Within rev-vdW-DF2, the reaction CH3CH(CH3)NC* + O* → CH3CH(CH2)NC* + OH* on the Ni(111) surface is found to have a C-H bond length in the transition state (breaking bond) of 1.50 angstrom, a forming H-O bond distance at the TS of 1.23 angstrom, a transition-state imaginary-mode wavenumber with immobile slab atoms, sign dropped of 1535 cm⁻¹, a net Bader charge on the adsorbate in the activated complex of -1.12 e and a change in forward activation energy on including zero-point energy of -0.21 eV. Within r2SCAN meta-GGA, an interstitial nickel atom (Ni_i) in ordered In0.125Al0.875N (Cm, monoclinic) (ordered phase of the alloy) (remark: a lower state may be missing) is found to have an unpaired-spin count for q = +2 of 2, an unpaired-spin count for q = +1 of 1, an unpaired-spin count for q = 0 of 0.0, a μ_Ni in the PAW sphere at defect charge state q = +2 of 1.41 μ_B and a μ_Ni in the PAW sphere at defect charge state q = +1 of 0.82 μ_B. The reaction Ti-O + H2O → Ti-OH + H-O of one molecule with one Ti-O bond in non-crystalline SrTiO3 (at one 1.76 Å bond chosen for a low-energy saddle point, where the Ti under attack has 5 O neighbours and the leaving O has 1 Ti and 2 Sr, its other bonds lying at 96° and 141° to this one) was studied in r2SCAN on r2SCAN+rVV10 geometries (remark: barely checked against measurements; a learned potential made the glass; other bonds change too; probably about 0.2 eV too low, to judge by coupled cluster on molecules; the search is unsure in glasses with a metal; includes the molecule's move from another atom, where it may react more easily; the attacked bond doesn't fully break), where its activation energy relative to the molecule's lowest-energy state next to the bond equals 0.14 eV. AlN in the NaCl (B1) structure containing 4.17% lithium and 4.17% vanadium on the metal sites (cell and ions relaxed to zero stress, single Al44Li2V2N48 SQS cell) was studied in r2SCAN+rVV10, where its effective number of nearest neighbors of N equals 5.9 and its average bond length of N equals 2.016 angstrom. the gas-phase dissociation Zr(NMe2)(OH)3 → Zr(NMe2)(OH)2 + OH was studied in r2SCAN-D4//ωB97X-D3(BJ) (remark: not checked against measurements), where its bond dissociation energy (BDE) at 0 K equals 5.18 eV. Within rev-vdW-DF2, the elementary step RhF(ads) → Rh(ads) + F(ads) on the Si-terminated (011) surface of MnP-type RhSi (axes b < a < c) (remark: this method missed its lab check; a bond is so stretched that an adsorbate may be little more than its pieces) is found to have a forward activation barrier from the adsorbed reactant of 0.23 eV. Within ωB97M-V/C-PCM//B3LYP-D4, Ge-Cl cleavage by H2O(l) in Ge(OH)3-Cl (pure water, 3 explicit water molecules added, via the associative pathway) (remark: this method missed its lab check) is found to have a ΔG of the reactant complex vs. separated reactants (25 °C) of 10.7 kJ mol⁻¹, a Gibbs energy of activation Δ‡G for TS1 measured from the isolated reactants (formation of the Ge-O bond, 25 °C) of 15.2 kJ mol⁻¹, a G_rel of the 1st intermediate (adduct, T = 25 °C, referenced to separated reactants) of 1.4 kJ mol⁻¹, a free energy of intermediate 2 (an adduct) with respect to the isolated reactants at 25 °C of 19.7 kJ mol⁻¹, a G(TS3, Ge-Cl breaking) − ΣG(isolated reactants) at 25 °C of 27.3 kJ mol⁻¹ and a relative free energy of the product complex (PC) at 25 °C, with the sum of the isolated reactants set to zero of 20.7 kJ mol⁻¹. the gas-phase reaction Mo(NMe2)5 → Mo(NMe2)4 + NMe2 was studied in PBE0-D3(BJ) (remark: not checked against measurements), where its enthalpy of bond dissociation at 298 K equals 118.8 kJ mol⁻¹ and its ΔrS(298 K, 1 bar) equals 199 J/(mol K). Within r2SCAN meta-GGA, wurtzite ZnO with Be on 8.33% of the cation sites (stress-free, one quasi-random Zn44Be4O48 cell, uniform polarization reversal through the layered hexagonal structure) (remark: the same calculation in r2SCAN+rVV10 missed its lab check; real films switch at far lower fields) is found to have an ideal coercive field from the steepest point of the switching energy profile, forward of 22.2 MV/cm and an intrinsic switching field from the maximum slope of the energy path, backward of 22.0 MV/cm. the 3C polytype of SiC (F-43m) with boron substituting for 6.25% of the silicon at a dopant density of 3.0×10²¹ cm⁻³ (periodic neutral impurities, r2SCAN lattice of the undoped host, spin-orbit coupling neglected) was studied in LAK on r2SCAN geometries (remark: not checked against measurements), where its doping-induced valence band edge shift (aligned at the host cores) equals 0.258 eV, its remaining spectral weight at the top of the valence band equals 97 %, its B character of the VBM equals 2.4 %, its change in CBM energy due to doping, with the host atom cores as reference equals 0.253 eV, its Bloch character retained by the conduction band edge equals 99 % and its CBM weight on B equals 1.0 %. the gas-phase dissociative electron attachment e⁻ + 4-CF3C6H4NH2 → C7H5F3N (SMILES [NH]c1ccc(C(F)(F)F)cc1) + H⁻ (parent molecule: 4-(trifluoromethyl)aniline) was studied in r2SCAN-D4//ωB97X-D3(BJ) (remark: not checked against measurements), where its thermochemical threshold at 0 K equals 3.13 eV. the gas-phase reaction SiH2I2 → SiH2I + I was studied in a collision-limit estimate on r2SCAN-D4//PBE0-D3(BJ) with Lindemann falloff (remark: not checked against measurements), where its log10(k_max / s⁻¹) at 300 °C in 100 Pa N2, with k_max an upper bound on the rate constant equals -11.9. Within HSE06 on r2SCAN+rVV10 geometries, 4-layer WSe2 with mixed R- and H-type stacking (AbA BcB CbC BcB) (stacking sequence read from the bottom up, capital letters denote anions) (remark: not checked against measurements) is found to have an average electrostatic potential at the atoms of layer 2 relative to those of layer 1 (layers numbered from the bottom) of -37.1 mV, an average electrostatic potential at the atoms of layer 3 relative to those of layer 2 (layers numbered from the bottom) of -0.6 mV and an average electrostatic potential at the atoms of layer 4 relative to those of layer 3 (layers numbered from the bottom) of -7.6 mV. the reaction SiH4* → SiH3* + H* on Si-terminated TiSi(210) (axes b < c < a) was studied in RPBE//rev-vdW-DF2, where its forward activation barrier from the adsorbed reactant equals 0.30 eV and its TS energy vs. gas-phase reactant equals -0.18 eV. Within r2SCAN+rVV10, Hf0.5Zr0.5O2 in the monoclinic P21/c phase with cation-site fractions of 3.12% Gd and 3.12% Sc and a compensating O-site vacancy fraction of 1.56% (cell and ions relaxed to zero stress, single Hf15Zr15GdScO63 SQS cell) is found to have an average AIM (Bader) charge of Gd of 2.20 e, an average AIM (Bader) charge of Hf of 2.72 e, an average AIM (Bader) charge of Zr of 2.68 e, an average AIM (Bader) charge of Sc of 2.09 e and an average AIM (Bader) charge of O of -1.35 e. CaTiO3 perovskite (1 Y replacing Ti, 1 H interstitial, 8-f.u. cell) (minimum-energy configuration among those sampled, fully optimized, P1 symmetry, a ≤ b ≤ c in pseudocubic notation) was studied in PBEsol on r2SCAN+rVV10 geometries (remark: this method missed its lab check), where its clamped-ion permittivity ε_∞,a equals 5.49, its ε_∞ (E ∥ b) equals 5.39 and its electronic (ion-clamped) permittivity along c equals 5.32. A surface O atom (bonded to 2 Ti, and to Ti of the adsorbate; 0.9 Å below the adsorbate-free surface's top heavy atom) beside the adsorbed product of the step O-H* + TiCl4 → O-TiCl3* + HCl on hydroxylated anatase TiO2(001), with 4.7 terminal OH per nm² (coverage 0.78 per nm²) was studied in PBEsol ΔSCF on r2SCAN+rVV10 geometries (remark: its lab check passed, but had no case like this; the real surface's full reconstruction is left out; the product may have lower forms), where its binding energy E_b of the oxygen 1s level with respect to the vacuum level of the surface without adsorbates (calibrated to one measured line) equals 535.73 eV and its O 1s binding energy shift relative to the substrate peak equals 0.05 eV. A rhenium-for-gallium substitution (Re_Ga) in indium gallium zinc oxide (InGaZnO4) (P2/m, monoclinic) (cation-ordered structure, lowest-energy configuration for each charge state) was studied in DD-r2SCAN (remark: not checked against measurements), where its charge-state transition level (+3/+2) referenced to the VBM equals 1.43 eV, its pressure coefficient of the (+3/+2) transition level relative to the valence band maximum equals -29 meV/GPa and its shift per unit pressure of the (+3/+2) trap depth measured from the conduction band edge, E_C − E_T equals 52 meV/GPa. attack of H2O2 on the oxidized germanium nitride surface model Ge(OH)3-NH2 in water that cleaves Ge–N and leaves O–O intact (3 additional explicit water molecules, 1 M etchant, associative mechanism) was studied in PBE0-D3(BJ)/SMD//B3LYP-D4 (remark: this method missed its lab check), where its ΔG‡(25 °C, largest rise from reactants or any earlier minimum) equals 47.2 kJ mol⁻¹ and its log10(k_Eyring/s⁻¹) per bond at 25 °C with 1 mol/L etchant equals 4.5. gaseous Cu(acac)(CO) (acac: acetylacetonato) was studied in PBE0-D3(BJ), where its dipole moment equals 1.20 D, its orbital energy of the HOMO equals -6.63 eV, its theoretical ΔE_HOMO-LUMO equals 5.05 eV, its vibrational zero-point energy equals 317.0 kJ mol⁻¹, its entropy at 298 K and standard pressure equals 439 J/(mol K) and its strongest IR band position (harmonic) equals 2195 cm⁻¹. Within optB88-vdW//r2SCAN+rVV10, the reaction [C2H3O2]* + Hf(NMe2)4 → NMe2* + [C2H3O2]Hf(NMe2)3* (Hf(NMe2)4 = tetrakis(dimethylamido)hafnium) at a full inhibitor layer of acetic acid (bound by AcOH → C2H3O2* + ½ H2; 7.6 per nm²) on pristine Ru(0001) (lateral cell area: 1.57 nm²) (remark: not checked against measurements; from a constrained structure, not a true saddle; its electronic state is in doubt) is found to have a saddle-point energy relative to the isolated reactants of 4.49 eV and an activation energy from the adsorbed state of 5.27 eV. Within PBEsol on r2SCAN+rVV10 geometries, an unsupported 6-cation-layer HfO2 (110) slab cleaved from the tetragonal P42/nmc phase (both surfaces with 2 × (2 F in place of one O) per 26 Å² cell each, indexed to a 3.6 Å × 3.6 Å × 5.2 Å cell) (remark: not checked against measurements; it may have no barrier to the lower form; the bare film was held to its symmetry; only metastable) is found to have an E(products) − E(reactants) per O replaced by 2 F when the clean slab reacts with HF and liberates H2O of -2.617 eV. Within scalar-relativistic ωB97M-V, the Au–Tl pair (neutral atoms, isolated) (for the lowest-energy unrestricted determinant found) (remark: unlike r2SCAN's) is found to have a N_α − N_β at R = 0.5 Å of 2. A Si atom (bonded to 1 H at 1.47 Å and 3 N at 1.69 to 1.79 Å; 1.7 Å from the defect's centre; 3.6 Å into the amorphous Si3N4 from the interface) at an N dangling bond (backed by three Si) (charge -1; 5.1 Å into the amorphous Si3N4 from the interface) in a stack of Si(111) with an overlayer of Si3N4 was studied in HSE06 ΔSCF (remark: atoms' shifts narrowly missed their lab check; one small model of the interface; the frozen core made Si's shifts 12% too large in test molecules; includes this model's interface dipole), where its ΔE_B(Si 2p) referenced to the mean E_B inside the Si without the defect equals 1.39 eV.